Computed values

[HSE06 hybrid DFT] Lu2O2Te [P-3m1], +1% biaxial strain in the (10-10) plane (remark: without LO-TO splitting): ω_max(Γ) = 472 cm⁻¹
[DFT (PBEsol)] Bi₃AlGa₃N [Pmm2, #25]: bulk modulus B0 = 50 GPa
[MACE-MPA-0 (machine-learned potential)] Nb2Fe3Sn2 [R3m], on the lattice of Nb2Ru3Sn2: lowest optical-branch frequency at the BZ center (negative for an imaginary mode) = 83.43 cm⁻¹
[DFT (PBEsol)] ordered MgS₀.₂Se₀.₈ [Immm, #71], at 8 GPa: lowest optical-branch frequency at the BZ center (negative for an imaginary mode) = 92.94 cm⁻¹, κl,avg (300 K) = 13.86 W m-1 K-1, average lattice thermal conductivity of the isotopically pure crystal at 300 K = 14.37 W m-1 K-1
[r2SCAN meta-GGA] Ca₃S₂Se [P3̄m1, #164]: atomic volume = 24.2 Å³/atom
[RS-DDH] ZnCd₂MgS₄ [Pm, #6]: calculated band-gap energy = 3.19 eV
[DFT (PBEsol)] Mn3Pt2 [P4/mmm], +2% uniaxial strain along [100] (remark: not the ground state; doubtful): total magnetic moment per atom = 1.81 Bohr magnetons per atom
[HSE06 hybrid DFT] ZnCsAs [P6̄m2, #187]: calculated band-gap energy = 1.05 eV